DFT results

a slab of Pca2_1 Hf0.5Zr0.5O2(111) in contact on both sides with the (111) surface of short-circuited iridium electrodes (6 cation planes thick, ordered alloy, fcc Ir strained to fit the film, abrupt single-domain model, polarization counted from cubic fluorite, with 1/2 O removed for each outermost cation at its top interface, polarized away from the top interface, at the interface that the polarization points toward) was studied in r2SCAN+rVV10 (remark: not checked against measurements), where its interplanar distance from the film's interfacial cation layer to the nearest electrode plane equals 2.76 angstrom, its interface-plane rumpling on the electrode side equals 0.18 angstrom, its electrode Bader charge (half nearest the interface) equals -1.37 e/nm², its average atoms-in-molecules (AIM) charge q(O) of the film's outermost oxygen equals -1.24 e and its furthest extent of the film's oxygen beyond its last cation layer towards the electrode equals 0.77 angstrom.
Within r2SCAN+rVV10, a shorted capacitor of polar (Pca21) Hf0.5Zr0.5O2 (001) between RuAl(110) electrodes (8 cation planes thick, ordered alloy, CsCl-type RuAl strained to fit the film, abrupt single-domain model, polarization counted from cubic fluorite, with 1 O removed for each outermost cation at its top interface, polarized away from the top interface, at the interface that the polarization points away from) (remark: not checked against measurements) is found to have an interplanar distance from the film's interfacial cation layer to the nearest electrode plane of 2.46 angstrom, an interface-plane rumpling on the electrode side of 0.28 angstrom and an electrode Bader charge (half nearest the interface) of -4.49 e/nm².
(001)-oriented polar orthorhombic Hf0.5Zr0.5O2 (space group Pca2_1) between short-circuited (110)-oriented tungsten electrodes (8 cation planes thick, ordered alloy, bcc W strained to fit the film, abrupt single-domain model, polarization counted from cubic fluorite, with Ta in place of the metal of the electrode's first plane at its top interface, polarized toward the top interface, at the interface that the polarization points toward) was studied in r2SCAN+rVV10 (remark: not checked against measurements), where its interplanar distance from the film's interfacial cation layer to the nearest electrode plane equals 2.64 angstrom, its interface-plane rumpling on the electrode side equals 0.43 angstrom, its electrode Bader charge (half nearest the interface) equals 1.72 e/nm², its average atoms-in-molecules (AIM) charge q(O) of the film's outermost oxygen equals -1.33 e and its furthest extent of the film's oxygen beyond its last cation layer towards the electrode equals 1.25 angstrom.
(111)-oriented polar orthorhombic HfO2 (space group Pca2_1) between short-circuited (0001)-oriented ruthenium electrodes (6 cation planes thick, hcp Ru strained to fit the film, abrupt single-domain model, polarization counted from cubic fluorite, with 1/2 N added for each outermost cation at its top interface, polarized away from the top interface, at the interface that the polarization points toward) was studied in r2SCAN+rVV10 (remark: not checked against measurements), where its interplanar distance from the film's interfacial cation layer to the nearest electrode plane equals 2.81 angstrom, its interface-plane rumpling on the electrode side equals 0.17 angstrom, its electrode Bader charge (half nearest the interface) equals -0.68 e/nm², its average atoms-in-molecules (AIM) charge q(O) of the film's outermost oxygen equals -1.27 e and its furthest extent of the film's oxygen beyond its last cation layer towards the electrode equals 0.80 angstrom.
a slab of Pca2_1 Hf0.5Zr0.5O2(111) in contact on both sides with the (111) surface of short-circuited platinum electrodes (6 cation planes thick, ordered alloy, fcc Pt strained to fit the film, abrupt single-domain model, polarization counted from cubic fluorite, with Ta in place of all the outermost cations and 1/2 O added for each outermost cation at its top interface, polarized away from the top interface, at the interface that the polarization points away from) was studied in r2SCAN+rVV10 (remark: not checked against measurements; an electrode reconstructed; the film reconstructed here), where its interplanar distance from the film's interfacial cation layer to the nearest electrode plane equals 3.75 angstrom, its interface-plane rumpling on the electrode side equals 0.16 angstrom, its electrode Bader charge (half nearest the interface) equals 1.35 e/nm², its average atoms-in-molecules (AIM) charge q(O) of the film's outermost oxygen equals -1.11 e and its furthest extent of the film's oxygen beyond its last cation layer towards the electrode equals 1.86 angstrom.
Within r2SCAN+rVV10, (111)-oriented polar orthorhombic Hf0.5Zr0.5O2 (space group Pca2_1) between short-circuited (0001)-oriented ruthenium electrodes (6 cation planes thick, ordered alloy, hcp Ru strained to fit the film, abrupt single-domain model, polarization counted from cubic fluorite, with Hf in place of all the outermost cations at its top interface, polarized toward the top interface, at the interface that the polarization points toward) (remark: not checked against measurements) is found to have an interplanar distance from the film's interfacial cation layer to the nearest electrode plane of 2.79 angstrom, an interface-plane rumpling on the electrode side of 0.15 angstrom, an electrode Bader charge (half nearest the interface) of -0.77 e/nm², an average atoms-in-molecules (AIM) charge q(O) of the film's outermost oxygen of -1.27 e and a furthest extent of the film's oxygen beyond its last cation layer towards the electrode of 0.78 angstrom.
a wurtzite Al0.67Sc0.33N(0001) thin-film capacitor with its top and bottom Mo(110) electrodes shorted together (8 cation planes thick, ordered alloy with zigzag chains of the rarer cation, at -2% biaxial strain, bcc Mo strained to fit the film, abrupt single-domain model, at the interface that the polarization points toward) was studied in r2SCAN+rVV10 (remark: not checked against measurements; the electrode is strained by up to 6.3%), where its interplanar distance from the film's interfacial cation layer to the nearest electrode plane equals 2.62 angstrom, its interface-plane rumpling on the electrode side equals 0.50 angstrom, its electrode Bader charge (half nearest the interface) equals -3.68 e/nm², its average atoms-in-molecules (AIM) charge q(N) of the film's outermost nitrogen equals -2.22 e and its furthest extent of the film's nitrogen beyond its last cation layer towards the electrode equals -0.25 angstrom.
Within r2SCAN+rVV10, an O-terminated RuO2(100) / Hf0.5Zr0.5O2 (001) (monoclinic, space group P21/c) / O-terminated RuO2(100) capacitor with shorted electrodes (8 cation planes thick, ordered alloy, clamped to the polar phase's lattice, twofold axis a along the polar phase's long axis, rutile RuO2 strained to fit the film, abrupt single-domain model, at the wider of its two interfaces) (remark: not checked against measurements; the film reconstructed here) is found to have an interplanar distance from the film's interfacial cation layer to the nearest electrode plane of 1.82 angstrom, an interface-plane rumpling on the electrode side of 0.62 angstrom, an electrode Bader charge (half nearest the interface) of -1.31 e/nm², an average atoms-in-molecules (AIM) charge q(O) of the film's outermost oxygen of -1.15 e and a furthest extent of the film's oxygen beyond its last cation layer towards the electrode of 1.25 angstrom.